Calculated properties

| Compound | Space group | Case | Method | Remark | Result |
|---|---|---|---|---|---|
| O at an interstitial site in a-In2O3 | - | site hosting a peroxo group at defect charge 0, one O bound to two In (2.15, 2.40 Å) and the other to three In (2.20, 2.23, 2.26 Å) | r²SCAN | a learned potential made the glass; not checked against measurements, and a related check on crystals missed; a single hole may be bound too weakly; one site in one model; a lower form of another sort isn't counted; the holes would rather be in the valence band | effective correlation energy U -0.96 eV |
| amorphous InGaO_x (In/Ga = 2/1) | - | O atom (bonded to 3 In and 1 Ga; 3.45 Å from the defect) at an O vacancy (charge +2; the missing O was bonded to 4 In; nearest metals In at 2.1 Å, In at 2.2 Å, In at 2.4 Å, In at 2.7 Å and In at 3.2 Å) | HSE06 on r²SCAN geometries | such values missed their lab check; a learned potential made the glass; the sign means little, as η is near 1 | ¹⁷O C_Q -1.16 MHz |
| 4H-SiC | P63mc | Nb on Si's site, 4H polytype, quasi-cubic (k) Si site, charge +1 | PBEsol (partly with r²SCAN force constants) + T-matrix | not checked against measurements; the defect's scattering is probably a little low; a charged defect's resonance can depend on the cell's size; from a small supercell, whose images affect the defect strongly | minimum resonant phonon-scattering frequency, sharp or broad, from the phase shifts δ(ω) 4.4 THz |
| amorphous InGaO_x (In/Ga = 3/1) | - | In atom (bonded to 5 O; to 6 O without the defect; 2.63 Å from the defect) at an O vacancy holding one H (charge +1; as H on metal; the missing O was bonded to 3 In and 1 Ga; nearest metals In at 2.1 Å, In at 2.1 Å, Ga at 2.4 Å, In at 2.6 Å and In at 3.6 Å) | r²SCAN | not checked against measurements; a learned potential made the glass; without the cell's charged background, about 0.2 eV higher per unit of positive charge; with the core hole its sign may differ | initial-state contribution to the In 1s binding energy shift from the average over In atoms in the defect-free film 0.31 eV; initial-state contribution to the In 1s binding energy shift, referenced to the same atom with no defect present -0.08 eV |
| hydroxylated (010) surface of β-Ga2O3 with terminal and bridging OH densities of 5.8 and 5.8 nm⁻² respectively | - | band of the bend of OH bonded to two Ga (mixed with the Ga-O stretch of OH bonded to Ga; the 6th highest in wavenumber of 6 such; 2 modes per cell), supercell cross-section 1.4 nm² | r²SCAN+rVV10 | such values missed their lab check in r2SCAN+rVV10; noisy force constants | intensity-weighted band centre (harmonic) 635 1/cm |
| reaction Ru(C2H5)Cp(CO)2* → Ru(C2H5)Cp(CO)* + CO* on Ru(10-15) | - | - | harmonic transition-state theory on rev-vdW-DF2 | this method missed its lab check on barriers; an adsorbate's ring lies on the surface, and has nearly left its metal | log10 of the reverse reaction rate per site in s⁻¹ at unit coverages and 300 °C -6.8 |
| amorphous Ga-Zn oxide (Ga:Zn = 1:1) | - | Ga atom (bonded to 4 O; 3.94 Å from the defect) at an O vacancy holding one H (charge -1; as H on metal; the missing O was bonded to 1 Ga and 2 Zn; nearest metals Zn at 1.5 Å, Zn at 2.1 Å, Ga at 2.7 Å, Ga at 2.9 Å and Ga at 3.4 Å) | r²SCAN | such values missed their lab check; a learned potential made the glass; metals trap two of the electrons | C_Q (e²qQ/h) of ⁷¹Ga 15.0 MHz; electric field gradient asymmetry parameter 0.72 |
| reaction TiCpCl3* → TiCpCl2* + Cl* on Al-terminated γ-TiAl(110) precovered with 17.5 Al per nm² | - | cell cross-section 1.37 nm^2 | harmonic transition-state theory on RPBE//rev-vdW-DF2 | may be too fast, as any rise to the separated fragments isn't counted | reactive sticking coefficient at 300 °C (log10) -7.2 |
| amorphous Si40O40N18C10H14 cell representing SiOCN with 11 at.% H | - | reaction Si-C + HCl → Si-Cl + H-C of one molecule with one Si-C bond, pre-reaction complex at one 1.98 Å Si–C bond chosen for a low-energy transition state, attacked Si bonded to 3 O and 1 C, leaving C bonded to 2 H and 2 Si at 101°, 102° and 140° to that bond | r²SCAN+rVV10 | the glass is a bond-switching model | r(Si_attacked–C_leaving) 1.95 Å; Si···Cl separation of the attacked centre and the guest molecule's Cl 5.24 Å; separation of the migrating hydrogen from the molecule-derived chlorine 1.30 Å; r(leaving C···transferred H) 4.78 Å |
| a shorted capacitor of monoclinic (P21/c) Hf0.5Zr0.5O2 (001) between Ni(001) electrodes | - | 8 cation planes thick, ordered alloy, clamped to the polar phase's lattice, twofold axis a along the polar phase's long axis, fcc Ni strained to fit the film, abrupt single-domain model | PBEsol with a finer k-mesh on r²SCAN+rVV10 geometries | the same calculation in HSE06 missed its lab check | mean of the top- and bottom-electrode barrier heights for electrons 1.06 eV; mean VBO of the two electrode interfaces (EF − EV) 2.73 eV |
| (001)-oriented SrTiO3/SrZrO3 perovskite superlattice | - | period of 2 and 2 cation planes, no applied stress, Pmc21, pseudocubic lattice vectors with a ≤ b | LDA | the same calculation in r2SCAN+rVV10 missed its lab check; the cell is polar, so this may be a frozen ferroelectric's response; omits the quantum motion that keeps real SrTiO3 non-polar | soft-mode frequency along the a axis 154 1/cm; b-axis soft-mode frequency 154 1/cm; soft TO mode frequency for E ∥ c 100 1/cm; soft-mode fraction of the ionic dielectric tensor component ε_ion,aa 0.12; soft-mode fraction of the ionic dielectric tensor component ε_ion,bb 0.12; soft-mode fraction of the ionic dielectric constant along c 0.13 |
| the aqueous cleavage of the Sn-O bond of SnF3-OSi(OH)3 (a cluster model of a silicate of Sn) by HCl | - | 3 further explicit waters, etchant at 1 mol/L, its parts already together, a path on which the metal first binds the new group | ωB97M-V/C-PCM//B3LYP-D4 | this method missed its lab check; the metal has fewer neighbors than in many solids, so may react far more easily than its film; the metal may hold too few waters; ωB97M-V's barriers on metals are below measured ones; forms with a further bridge, which can be much lower, were left out | Gibbs free energy barrier at 25 °C (largest rise from the reactants or any preceding minimum) 42.3 kJ mol⁻¹; log10 of the Eyring rate constant per bond (s⁻¹) at 25 °C and 1 M preassociated etchant 5.4 |
| V2N | P-31m | Ta diffusion via vacancies, substituting for V, as a complex with a vacant V site | r²SCAN | - | Bader charge of Ta in the lowest-energy configuration 0.94 e; μ(Ta) in the lowest-energy state 0 μ_B; defect relaxation volume in the ground state 1.7 Å^3; shortest Ta-N distance in the lowest-energy state 2.02 Å |
| thermal ALD of Rh on Rh(111) from Rh(C2H4)2Cp, then (CH3)2NNH2 | - | doses: 10 Pa for 2 s then 100 Pa for 10 s, with 5 s purges | a mean-field microkinetic model on r²SCAN+rVV10//rev-vdW-DF2 (worse than guessing on published processes) | this model missed its lab check; the model has no sink for the precursor's carbon, so any that stays limits growth; the slab's lower magnetic state isn't used; no growth of Rh, with solid C favoured; that may be false, as this functional puts deposition too far uphill | net Rh atom uptake per ALD cycle at 400 °C 0.00 atoms/nm² |
| SiO2 on Si0.75Ge0.25(001) with the in-plane lattice parameter of the Si0.75Ge0.25 fixed to that of Si | - | Si dangling bond (backed by two Si and one Ge, a centre of the Pb family) with added S near the interface, at a depth of 0.9 Å in the Si0.75Ge0.25 from interface 1 | HSE06 | one site in one model; the site was built around H, so may be tight; a lower structure may be missing; the passivant also bonds to other atoms; the defect moves or rebonds away from this site; not checked against measurements | E_bind of S (isolated-atom reference, positive = stable against loss of the atom), same charge +1 with and without the atom 3.61 eV; Eb vs. free S atom (EF = EV of Si0.75Ge0.25, positive when bound) 3.40 eV |
| HfC | Fm-3m | Mn migration by the vacancy mechanism, on C's site, paired with a vacancy of C | r²SCAN | - | Bader charge on Mn at the saddle point -0.35 e; m_Mn at the TS 2.70 μ_B; V_rel (saddle point) 17.6 Å^3; d_min(Mn-C) at the TS 1.89 Å; d_min(Mn-Hf) at the TS 2.35 Å |
| NbAl3 | I4/mmm | Ti on Nb's site, rich limits set by the pure elements or spontaneous vacancies, ignoring other compounds | optB86b-vdW on r²SCAN geometries | not checked against measurements | dissolution energy of Ti from bulk Ti (Nb-rich) 0.12 eV; dissolution energy of Ti from bulk Ti (Al-rich) -1.56 eV |
| 2H-stacked WSe2 (P63/mmc) in which hafnium substitutes for 4.17% of the tungsten atoms (impurity density 6.7×10²⁰ cm⁻³) | - | layered bulk crystal, periodically repeated neutral dopants, lattice parameters fixed at the undoped r2SCAN+rVV10 values | r²SCAN on r²SCAN+rVV10 geometries | not checked against measurements | SOC-induced change in E_VBM − EF (undoped host, rigid-band approximation, same hole concentration) -0.048 eV |
| a-In–Ga–Zn–O with cation ratio In:Ga:Zn = 3:1:1 | - | In atom (bonded to 6 O at 2.07 to 2.25 Å), defect-free quenched configuration #5 | LAK on r²SCAN geometries | such values missed their lab check, which had only other elements; a learned potential made the glass | QCC C_Q for In-115 -194 MHz |
| diamond cubic Si | Fd-3m | Se on Si's site next to Te on Si's site, net spin 0 μB at charge +2 and 1 μB at charge +1 | HSE06 | such barriers missed their lab check, and real ones can be far lower | non-radiative electron-capture barrier by Marcus theory, starting from charge state +2 0.78 eV |
| protolytic elimination of CH4 from SiClF(CH3)2 + HF to form SiClF2CH3 in the gas phase | - | - | ωB97M-V//ωB97X-D3(BJ) | this method missed its lab check on activation energies | singlet TS enthalpy relative to isolated reactants (T = 298 K) 136.6 kJ mol⁻¹ |
| wurtzite AlN | P63mc | Zn_Al–Zn_Al, charge -1, spin 1/2, about Cs symmetry, nucleus: N with 2 Al at 1.86 Å and 2 Zn at 2.03 to 2.10 Å, with the most spin | PBEsol on HSE06 geometries | - | a_iso(¹⁴N) 10.2 MHz; axial part b of the ¹⁴N hyperfine interaction (A∥ = a_iso + 2b) 19.2 MHz; ¹⁴N NQCC 3.84 MHz; Voronoi spin population of the atom 0.405 electrons |
| aqueous cleavage of the Ge-O bond of GeH(GeH3)2-OH (a cluster model of germanium) by acid hydrolysis with H3O⁺ | - | 3 extra explicit H2O, [etchant] = 1 M, associative pathway | r²SCAN-D4/SMD//B3LYP-D4 | this method missed its lab check; no saddle was found, so a constrained structure stands in for it | Gibbs free energy of the first transition state (Ge-O bond formation) relative to the separated reactants at 25 °C 26.4 kJ mol⁻¹; free energy of the second transition state (Ge–O bond breaking) relative to the isolated reactants at 25 °C 31.0 kJ mol⁻¹ |
| (101)-oriented alpha-cristobalite SiO2 with 4.9 Q3 Si-OH surface sites per nm² | - | band of the O-H stretch of weakly hydrogen-bonded OH bonded to Si (the lower in wavenumber of 2 such; one mode per cell) at the reacting site before the step O-HfBr3* + H → O-HfBr2* + HBr (earlier: HfBr4 binds at O-H and loses Br as HBr), supercell cross-section 1.6 nm² | PBEsol | - | d_avg of the bonds involved in the stretching mode 0.986 Å |